Computed values

Crystal & Space group & Method & Magnetic moment per atom [Bohr magnetons per atom] \\
\hline
rhombohedral Au$_6$PtBa$_{12}$ & R-3 & r2SCAN+rVV10 & 0.00 \\